First-principles data

At the DFT (LDA) level, Cu_Co (site 3 of 3) in Co3Pd in Pmm2 (doped with 8.33% copper) shows a density of states within about 0.4 eV of the Fermi level of 0.975 states/eV per atom, a spin polarisation near the Fermi level of -57.90 %, a net spin moment of the cell of 19.57 μB and a largest spin moment on one atom of 1.735 μB.

At the optB88-vdW level, the (010) surface of NbVC in P21/m (4.5 Å film) shows a work function of 3.83 eV.